compound, symmetry, case, functional, remark, result
solid Fe(tBu-amd)2, -, "molecular crystal, space group Aea2, 2 formula units per primitive cell", rev-vdW-DF2, "this method missed its lab check on differences between like compounds; probably too high, as the crystal has no thermal expansion or disorder; a very soft mode may overstate the entropy and pressure", sublimation entropy at 298 K and 1 bar 289 J/(mol K)
gas-phase reaction MoO2Cl2 + NH3 → MoO2Cl(NH2) + HCl, -, -, PBE0-D3(BJ), not checked against measurements; the barrier from the reactants' complex may be much higher, "activation enthalpy at 298 K (one step, from separated reactants) 60.3 kJ/mol; activation entropy at 298 K and 1 bar (one step, from separated reactants) -139 J/(mol K)"
HfO2 on Ge(001), -, O atom (bonded to 1 Ge at 1.76 Å and 3 Hf at 2.21 to 2.60 Å; 0.9 Å into the amorphous HfO2 from the interface) in a stack, PBEsol ΔSCF on HSE06 geometries, atoms' shifts narrowly missed their lab check; one small model of the interface, core-level O 1s binding-energy shift (relative to the mean line inside the amorphous HfO2) 0.46 eV; initial-state part of the O 1s shift (relative to the mean line inside the amorphous HfO2) 0.82 eV; final-state (screening) part of the O 1s shift (relative to the mean line inside the amorphous HfO2) -0.36 eV
an N dangling bond (backed by two Si) near the interface of Si3N4 on Si(001), -, "1.6 Å into the amorphous Si3N4 from interface 1, total charge 0, reaction: N-H + H′2 → N-H′ + HH′", r2SCAN, one path at one site in one model; not checked against measurements, energy of the initial state relative to the neutral passivated site alone and H2 in the gas 0.60 eV; energy of the final state relative to the neutral passivated site alone and H2 in the gas 0.60 eV
gas-phase dissociative electron attachment e⁻ + Ir(Me-amd)(cod) → Ir(cod) + Me-amd⁻, -, "Me-amd: N,N'-dimethylacetamidinato, cod: 1,5-cyclooctadiene", PBE0-D3(BJ)//ωB97X-D3(BJ), not checked against measurements, thermochemical threshold energy at 0 K 3.15 eV
formation of surface-bound C6H6 and O from adsorbed cyclo[CH(O)CHCHCHCHCH] on Ru(0001), -, -, RPBE//rev-vdW-DF2, -, activation barrier from the adsorbed reactant 0.54 eV
4-atom Ni cluster on θ-TaN(0001) terminated by one monolayer of NH in the next N positions, -, energetically best arrangement flat on the substrate, PBEsol, "a lower flat form between the capping groups may have been missed; the flat form may be barely stable, or a saddle; an idealized termination", shortest Ni-Ni distance within the cluster 2.14 Å; shortest distance to a surface H atom 2.09 Å; net Bader charge on the cluster -0.24 e; net Hirshfeld spin moment on the cluster 5.2 μB; adhesion energy against the free cluster frozen in this shape (positive if bound) 0.92 eV
acid dissociation equilibrium [In(C3H4N2)(H2O)5]³⁺ ⇌ [In(C3H4N2)(OH)(H2O)4]²⁺ + H⁺ in water, -, "ligand, in any protonation state: pyrazole", r2SCAN-D4/SMD//B3LYP-D4 with 12 explicit outer waters, the same calculation in ωB97M-V/SMD missed its lab check; the method's mean absolute error on like measurements is 2.6 log units; a structure keeps a stray imaginary mode, pKa at 25 °C 0.7
Si–O bond cleavage in SiF3-OSiH3 (a cluster model of SiO2) by HCl in aqueous solution, -, "microsolvated by 3 additional H2O, c(preassociated etchant) = 1 mol/L, associative path", ωB97M-V/SMD//B3LYP-D4, this method missed its lab check, electronic energy of the reactant complex relative to the separated reactants -29.1 kJ/mol; electronic energy of the first transition state relative to the separated reactants (Si-O forms) -17.3 kJ/mol; electronic energy of the first intermediate relative to the separated reactants (adduct) -29.5 kJ/mol; electronic energy of the second transition state relative to the separated reactants (H transfer) 3.4 kJ/mol; electronic energy of the second intermediate relative to the separated reactants (adduct) -23.6 kJ/mol; electronic energy of the third transition state relative to the separated reactants (Si-Cl forms and 2 H transfers) 4.0 kJ/mol
diffusion of the Al vacancy along the (211) twin boundary in θ-CuAl2, -, -, PBEsol, not checked against measurements, segregation energy from the same defect in bulk CuAl2 (negative if bound) -0.64 eV
AlH(CH3)2 + ScI3 → AlH(CH3)2I + ScI2 reaction with all species adsorbed on Al/Sc-terminated Al3Sc(111), -, -, RPBE//rev-vdW-DF2, "the saddle is only one stage's, and another may be higher; DFT didn't follow the whole path", activation barrier from the separately adsorbed reactants 0.90 eV
alpha-Al2O3, R-3c, "Al interstitial, charge -2, spin 1/2, about C3 symmetry, nucleus: O with 4 Al at 1.83 to 2.00 Å, 2.75 Å from the atom with the most spin, mean of 3 alike", PBEsol on HSE06 geometries, the state is in doubt, isotropic ¹⁷O hyperfine coupling a -4.20 MHz; axial ¹⁷O hyperfine coupling b (A∥ = a + 2b) -1.01 MHz; quadrupole coupling eQVzz/h of ¹⁷O 2.83 MHz; net spin on the atom (in its Voronoi cell) 0.006 electrons